DFT results

## magnesia in Fm-3m, Ni incorporated on the Mg sublattice, charge state 0, 2 unpaired spins, defect concentration 1e20 cm⁻³, at 300 K in the relaxation time approximation
r²SCAN + T-matrix and Boltzmann transport results
remark: this method missed its lab check; leaves out scattering by the defect's spin or reorientation
upper cutoff frequency for 50% of the cumulative phonon thermal conductivity: 6.3 THz
mean free path below which phonons carry 50% of the heat: 29 nm

## zinc-blende GaSb in F-43m, 300 K, relaxation-time approximation
r²SCAN + Boltzmann transport (3- and 4-phonon and isotope scattering) results
upper cutoff frequency for 10% of the cumulative phonon thermal conductivity: 0.47 THz
upper cutoff frequency for 50% of the cumulative phonon thermal conductivity: 1.2 THz
upper cutoff frequency for 90% of the cumulative phonon thermal conductivity: 2.7 THz

## IGZO in R3m, O vacancy, ordered model, O site with 1 Zn and 3 In nearest neighbors, neutral defect density 1e20 cm⁻³, at 300 K in the relaxation time approximation
HSE06 (partly with r²SCAN force constants) + T-matrix and Boltzmann transport results
remark: the same calculation in r2SCAN missed its lab check; the real, disordered material conducts heat much less well; a lower structure may have been missed; this charge state may not be the stable one
upper cutoff frequency for 50% of the cumulative phonon thermal conductivity: 1.4 THz
mean free path below which phonons carry 50% of the heat: 140 nm

## 3C-SiC in F-43m, Ir on Si's site, charge +1, no free-carrier scattering, 1e20 defects/cm³, 300 K, relaxation-time approximation
HSE06 (partly with r²SCAN force constants) + T-matrix and Boltzmann transport results
remark: the same calculation in r2SCAN missed its lab check on dopants that give free carriers; the defect's scattering is probably a little low; from a small supercell, whose images affect the defect strongly
upper cutoff frequency for 50% of the cumulative phonon thermal conductivity: 6.6 THz
mean free path below which phonons carry 50% of the heat: 90 nm

## α-aluminium oxide in R-3c, Y incorporated on the Al sublattice, charge state 0, defect concentration 1×10²⁰ cm⁻³, T = 300 K, within the RTA
PBEsol (partly with r²SCAN force constants) + T-matrix and Boltzmann transport results
remark: the same calculation in r2SCAN missed its lab check
upper cutoff frequency for 50% of the cumulative phonon thermal conductivity: 4.8 THz
mean free path below which phonons carry 50% of the heat: 37 nm

## diamond cubic Si in Fd-3m, Nb on Si's site, charge +1, Nb relaxed off the site, no free-carrier scattering, 1e20 defects/cm³, 300 K, relaxation-time approximation
r²SCAN + T-matrix and Boltzmann transport results
remark: this method missed its lab check on dopants that give free carriers
upper cutoff frequency for 50% of the cumulative phonon thermal conductivity: 1.3 THz
mean free path below which phonons carry 50% of the heat: 2000 nm

## wurtzite gallium(III) nitride, Pt incorporated on the Ga sublattice, charge state 0, 3 unpaired spins, defect concentration 1e20 cm⁻³, at 300 K in the relaxation time approximation
HSE06 (partly with r²SCAN force constants) + T-matrix and Boltzmann transport results
remark: the same calculation in r2SCAN missed its lab check; leaves out scattering by the defect's spin or reorientation
upper cutoff frequency for 50% of the cumulative phonon thermal conductivity: 3.6 THz
mean free path below which phonons carry 50% of the heat: 140 nm

## wurtzite aluminium nitride, Pb incorporated on the Al sublattice, defects of charge -1 at 1×10²⁰ cm⁻³, 300 K, single-mode relaxation time approximation, no scattering by free electrons or holes
PBEsol (partly with r²SCAN force constants) + T-matrix and Boltzmann transport results
remark: the same calculation in r2SCAN missed its lab check on dopants that give free carriers; the defect's scattering is probably a little low
upper cutoff frequency for 50% of the cumulative phonon thermal conductivity: 6.9 THz
mean free path below which phonons carry 50% of the heat: 38 nm

## c-boron nitride, Ni incorporated on the B sublattice, charge state 0, 3 unpaired spins, defect concentration 1e20 cm⁻³, at 300 K in the relaxation time approximation
r²SCAN + T-matrix and Boltzmann transport results
remark: this method missed its lab check; leaves out scattering by the defect's spin or reorientation
upper cutoff frequency for 50% of the cumulative phonon thermal conductivity: 11 THz
mean free path below which phonons carry 50% of the heat: 99 nm

## ZB indium(III) arsenide, C incorporated on the In sublattice, defects of charge +1 at 1×10²⁰ cm⁻³, 300 K, single-mode relaxation time approximation, no scattering by free electrons or holes
PBEsol (partly with r²SCAN force constants) + T-matrix and Boltzmann transport results
remark: the same calculation in r2SCAN missed its lab check on dopants that give free carriers; the defect's scattering is probably a little low; from a small supercell, whose images affect the defect strongly; the host's gap nearly or wholly closes in this functional
upper cutoff frequency for 50% of the cumulative phonon thermal conductivity: 0.83 THz
mean free path below which phonons carry 50% of the heat: 400 nm

## zinc-blende gallium(III) phosphide in F-43m, Sb incorporated on the P sublattice, charge state 0, defect concentration 1×10²⁰ cm⁻³, T = 300 K, within the RTA
HSE06 (partly with r²SCAN force constants) + T-matrix and Boltzmann transport results
remark: the same calculation in r2SCAN missed its lab check
upper cutoff frequency for 50% of the cumulative phonon thermal conductivity: 1.6 THz
mean free path below which phonons carry 50% of the heat: 450 nm

## cubic diamond (carbon), Zn at an interstitial site, defects of charge +2 at 1×10²⁰ cm⁻³, 300 K, single-mode relaxation time approximation, no scattering by free electrons or holes
r²SCAN + T-matrix and Boltzmann transport results
remark: this method missed its lab check on dopants that give free carriers; may not be converged in the phonon mesh
upper cutoff frequency for 50% of the cumulative phonon thermal conductivity: 9.5 THz
mean free path below which phonons carry 50% of the heat: 120 nm

## wurtzite zinc(II) oxide, Se incorporated on the O sublattice, charge state 0, defect concentration 1×10²⁰ cm⁻³, T = 300 K, within the RTA
HSE06 (partly with r²SCAN force constants) + T-matrix and Boltzmann transport results
remark: the same calculation in r2SCAN missed its lab check
upper cutoff frequency for 50% of the cumulative phonon thermal conductivity: 1.8 THz
mean free path below which phonons carry 50% of the heat: 110 nm

## zinc-blende boron monophosphide, Y incorporated on the B sublattice, charge state 0, optimized geometry with off-center Y, 1E20 defects/cc, 300 K, BTE-RTA
HSE06 (partly with r²SCAN force constants) + T-matrix and Boltzmann transport results
remark: the same calculation in r2SCAN missed its lab check; may not be converged in the phonon mesh; from a small supercell, whose images affect the defect strongly
upper cutoff frequency for 50% of the cumulative phonon thermal conductivity: 4.8 THz
mean free path below which phonons carry 50% of the heat: 100 nm

## wurtzite BeO in P63mc, Sb on Be's site, charge +1, no free-carrier scattering, 1e20 defects/cm³, 300 K, relaxation-time approximation
HSE06 (partly with r²SCAN force constants) + T-matrix and Boltzmann transport results
remark: the same calculation in r2SCAN missed its lab check on dopants that give free carriers; the defect's scattering is probably a little low
upper cutoff frequency for 50% of the cumulative phonon thermal conductivity: 11 THz
mean free path below which phonons carry 50% of the heat: 30 nm

## β-trisilicon tetranitride in P63/m, Be incorporated on the Si sublattice, defects of charge -2 at 1×10²⁰ cm⁻³, 300 K, single-mode relaxation time approximation, no scattering by free electrons or holes
r²SCAN + T-matrix and Boltzmann transport results
remark: this method missed its lab check on dopants that give free carriers; the defect's scattering is probably a little low; the change in the bonds probably reaches beyond the atoms calculated; this method makes the pure crystal's conductivity far too high
upper cutoff frequency for 50% of the cumulative phonon thermal conductivity: 4.2 THz
mean free path below which phonons carry 50% of the heat: 330 nm

## zinc-blende InP in F-43m, H on P's site, neutral, H relaxed off the site, like an interstitial beside a vacancy, 1e20 defects/cm³, 300 K, relaxation-time approximation
r²SCAN + T-matrix and Boltzmann transport results
remark: this method missed its lab check
upper cutoff frequency for 50% of the cumulative phonon thermal conductivity: 0.76 THz
mean free path below which phonons carry 50% of the heat: 710 nm

## zinc-blende GaAs in F-43m, interstitial Al, charge +3, no free-carrier scattering, 1e20 defects/cm³, 300 K, relaxation-time approximation
r²SCAN + T-matrix and Boltzmann transport results
remark: this method missed its lab check on dopants that give free carriers; the defect's scattering is probably a little low
upper cutoff frequency for 50% of the cumulative phonon thermal conductivity: 1.4 THz
mean free path below which phonons carry 50% of the heat: 360 nm

## cubic BAs in F-43m, Sn on B's site, charge +1, no free-carrier scattering, 1e20 defects/cm³, 300 K, relaxation-time approximation
HSE06 (partly with r²SCAN force constants) + T-matrix and Boltzmann transport results
remark: the same calculation in r2SCAN missed its lab check on dopants that give free carriers; from a small supercell, whose images affect the defect strongly
upper cutoff frequency for 50% of the cumulative phonon thermal conductivity: 4.3 THz
mean free path below which phonons carry 50% of the heat: 210 nm

## zinc-blende aluminium arsenide in F-43m, W incorporated on the Al sublattice, charge state +1, 2 unpaired electrons, free-carrier scattering neglected, defect concentration 1 × 10²⁰ cm⁻³, T = 300 K, RTA
HSE06 (partly with r²SCAN force constants) + T-matrix and Boltzmann transport results
remark: the same calculation in r2SCAN missed its lab check on dopants that give free carriers; the defect's scattering is probably a little low; leaves out scattering by the defect's spin or reorientation
upper cutoff frequency for 50% of the cumulative phonon thermal conductivity: 2.5 THz
mean free path below which phonons carry 50% of the heat: 87 nm

## bixbyite indium sesquioxide, Pt incorporated on the In sublattice, S6 site of the In sublattice, net charge +1, 1x10^20 defects per cm^3, RTA solution at 300 K, ignoring scattering by free electrons and holes
PBEsol (partly with r²SCAN force constants) + T-matrix and Boltzmann transport results
remark: the same calculation in r2SCAN missed its lab check on dopants that give free carriers; the defect's scattering is probably a little low
upper cutoff frequency for 50% of the cumulative phonon thermal conductivity: 1.5 THz
mean free path below which phonons carry 50% of the heat: 120 nm

## α-gallia, Zn incorporated on the Ga sublattice, defects of charge -1 at 1×10²⁰ cm⁻³, 300 K, single-mode relaxation time approximation, no scattering by free electrons or holes
r²SCAN + T-matrix and Boltzmann transport results
remark: this method missed its lab check on dopants that give free carriers; the defect's scattering is probably a little low
upper cutoff frequency for 50% of the cumulative phonon thermal conductivity: 2.6 THz
mean free path below which phonons carry 50% of the heat: 69 nm

## rutile stannic oxide, Er incorporated on the Sn sublattice, defects of charge -1 at 1×10²⁰ cm⁻³, 300 K, single-mode relaxation time approximation, no scattering by free electrons or holes
r²SCAN + T-matrix and Boltzmann transport results
remark: this method missed its lab check on dopants that give free carriers; the defect's scattering is probably a little low
upper cutoff frequency for 50% of the cumulative phonon thermal conductivity: 2.9 THz
mean free path below which phonons carry 50% of the heat: 62 nm

## zinc-blende GeSi, Li at an interstitial site, ordered model, q = +1, n_def = 1×10²⁰ cm⁻³, T = 300 K, BTE-RTA without phonon-carrier scattering
PBEsol (partly with r²SCAN force constants) + T-matrix and Boltzmann transport results
remark: the same calculation in r2SCAN missed its lab check on dopants that give free carriers; the real, disordered material conducts heat much less well
upper cutoff frequency for 50% of the cumulative phonon thermal conductivity: 1.8 THz
mean free path below which phonons carry 50% of the heat: 1000 nm

## zinc-blende AlP in F-43m, Mg on Al's site, charge -1, no free-carrier scattering, 1e20 defects/cm³, 300 K, relaxation-time approximation
HSE06 (partly with r²SCAN force constants) + T-matrix and Boltzmann transport results
remark: the same calculation in r2SCAN missed its lab check on dopants that give free carriers; the defect's scattering is probably a little low
upper cutoff frequency for 50% of the cumulative phonon thermal conductivity: 2.6 THz
mean free path below which phonons carry 50% of the heat: 280 nm

## wurtzite InN in P63mc, F on N's site, charge +2, no free-carrier scattering, 1e20 defects/cm³, 300 K, relaxation-time approximation
r²SCAN + T-matrix and Boltzmann transport results
remark: this method missed its lab check on dopants that give free carriers; the defect's scattering is probably a little low
upper cutoff frequency for 50% of the cumulative phonon thermal conductivity: 1.5 THz
mean free path below which phonons carry 50% of the heat: 480 nm

## diamond-cubic Ge in Fd-3m, interstitial Au, charge +1, no free-carrier scattering, 1e20 defects/cm³, 300 K, relaxation-time approximation
r²SCAN + T-matrix and Boltzmann transport results
remark: this method missed its lab check on dopants that give free carriers; rough, as an atom is too loosely held to be harmonic
upper cutoff frequency for 50% of the cumulative phonon thermal conductivity: 0.85 THz
mean free path below which phonons carry 50% of the heat: 620 nm

## rutile germanium oxide, F incorporated on the O sublattice, defects of charge +1 at 1×10²⁰ cm⁻³, 300 K, single-mode relaxation time approximation, no scattering by free electrons or holes
r²SCAN + T-matrix and Boltzmann transport results
remark: this method missed its lab check on dopants that give free carriers; the defect's scattering is probably a little low
upper cutoff frequency for 50% of the cumulative phonon thermal conductivity: 3.9 THz
mean free path below which phonons carry 50% of the heat: 72 nm

## B3 aluminium antimonide, As incorporated on the Sb sublattice, charge state 0, defect concentration 1×10²⁰ cm⁻³, T = 300 K, within the RTA
r²SCAN + T-matrix and Boltzmann transport results
remark: this method missed its lab check
upper cutoff frequency for 50% of the cumulative phonon thermal conductivity: 1.4 THz
mean free path below which phonons carry 50% of the heat: 380 nm

## monoclinic hafnium dioxide in P21/c, Mg incorporated on the Hf sublattice, defects of charge -2 at 1×10²⁰ cm⁻³, 300 K, single-mode relaxation time approximation, no scattering by free electrons or holes
PBEsol (partly with r²SCAN force constants) + T-matrix and Boltzmann transport results
remark: the same calculation in r2SCAN missed its lab check on dopants that give free carriers; the defect's scattering is probably a little low; the host's anharmonic force constants fit less well than usual
upper cutoff frequency for 50% of the cumulative phonon thermal conductivity: 2.1 THz
mean free path below which phonons carry 50% of the heat: 37 nm